First-principles data

Crystal	Method	Remark	Result
1L-Mo0.25W0.75S2/1L-MoTe2	r²SCAN+rVV10 with HSE06 band edges	-	CBO (Mo0.25W0.75S2 − MoTe2) -0.155 eV
1L-BiOI/1L-SnSe2	r²SCAN+rVV10 with HSE06 band edges	-	CBO (BiOI − SnSe2) 0.253 eV
1L-MgCl2/1L-HfSSe	r²SCAN+rVV10 with HSE06 band edges	-	CBO (MgCl2 − HfSSe) 3.05 eV
1L-MoTeS/1L-WSTe	r²SCAN+rVV10 with HSE06 band edges	unreliable, as it has next to no gap	CBO (MoTeS − WSTe) -1.31 eV
1L-MoS2/1L-MoTeS	r²SCAN+rVV10 with HSE06 band edges	-	CBO (MoS2 − MoTeS) 0.572 eV
1L-WSTe/1L-PtS2	r²SCAN+rVV10 with HSE06 band edges	unreliable, as it has next to no gap	CBO (WSTe − PtS2) 1.15 eV
1L-ZrSSe/1L-PdSe2	r²SCAN+rVV10 with HSE06 band edges	-	CBO (ZrSSe − PdSe2) -1.14 eV
MgI2 on WTeS	r²SCAN+rVV10 with HSE06 band edges	-	CBO (MgI2 − WTeS) 1.87 eV
1L-PtS2/1L-WS2	r²SCAN+rVV10 with HSE06 band edges	-	CBO (PtS2 − WS2) -0.454 eV
1L-PtTeSe/1L-MoTeSe	r²SCAN+rVV10 with HSE06 band edges	-	CBO (PtTeSe − MoTeSe) -0.290 eV
1L-MoSTe/1L-ZrSeS	r²SCAN+rVV10 with HSE06 band edges	unreliable, as it has next to no gap	CBO (MoSTe − ZrSeS) 1.19 eV
1L-CaFI/1L-WSi2N4	r²SCAN+rVV10 with HSE06 band edges	-	CBO (CaFI − WSi2N4) 1.17 eV
1L-HfSe2/1L-MoSSe	r²SCAN+rVV10 with HSE06 band edges	-	CBO (HfSe2 − MoSSe) -1.07 eV
Mo0.75W0.25S2 on HfSe2	r²SCAN+rVV10 with HSE06 band edges	-	CBO (Mo0.75W0.25S2 − HfSe2) 0.665 eV
SnO on WSi2N4	r²SCAN+rVV10 with HSE06 band edges	-	CBO (SnO − WSi2N4) 0.858 eV
1L-PtTe2/1L-GeS	r²SCAN+rVV10 with HSE06 band edges	-	CBO (PtTe2 − GeS) -0.801 eV
1L-MgI2/1L-PbFI	r²SCAN+rVV10 with HSE06 band edges	-	CBO (MgI2 − PbFI) 1.62 eV
1L-WTe2/1L-PtTeSe	r²SCAN+rVV10 with HSE06 band edges	-	CBO (WTe2 − PtTeSe) 0.673 eV
1L-CdCl2/1L-Sb2Te3	r²SCAN+rVV10 with HSE06 band edges	-	CBO (CdCl2 − Sb2Te3) 0.917 eV
Mo0.25W0.75Se2 on PtTeS	r²SCAN+rVV10 with HSE06 band edges	unreliable, as it has next to no gap	CBO (Mo0.25W0.75Se2 − PtTeS) 1.50 eV
1L-BiOCl/1L-HfS2	r²SCAN+rVV10 with HSE06 band edges	-	CBO (BiOCl − HfS2) 0.212 eV
CaFI on Mo0.25W0.75Te2	r²SCAN+rVV10 with HSE06 band edges	-	CBO (CaFI − Mo0.25W0.75Te2) 1.76 eV
1L-MgBr2/1L-PbBi2Te4	r²SCAN+rVV10 with HSE06 band edges	-	CBO (MgBr2 − PbBi2Te4) 2.75 eV
1L-WSSe/1L-MoTeSe	r²SCAN+rVV10 with HSE06 band edges	-	CBO (WSSe − MoTeSe) 0.828 eV